DFT results

* hexagonal NbPtPb intermetallic (P$\bar{6}$2m): LDA electronic DOS in a window of about ±0.2 eV centered on the Fermi energy 1.057 states/eV per atom
* hexagonal RuGa$_{2}$Al$_{6}$ intermetallic (P$\bar{6}$2m): PBEsol electronic DOS in a window of about ±0.2 eV centered on the Fermi energy 0.278 states/eV per atom, arithmetic mean of the Voigt and Reuss shear moduli 52.42 GPa, E$_{Hill}$ 133.5 GPa, elastic tensor component C$_{11}$ 194.4 GPa, elastic tensor component C$_{12}$ 74.90 GPa, elastic tensor component C$_{13}$ 59.12 GPa
* trigonal Zn$_{2}$Al$_{3}$ intermetallic (P$\bar{3}$m1): PBEsol electronic DOS in a window of about ±0.2 eV centered on the Fermi energy 0.387 states/eV per atom
* rhombohedral CMoNZr (R3m), under 3 GPa: WC electronic DOS in a window of about ±0.2 eV centered on the Fermi energy 0.377 states/eV per atom, mean Fermi velocity ⟨v$_{F}$⟩ 4.968 10⁵ m/s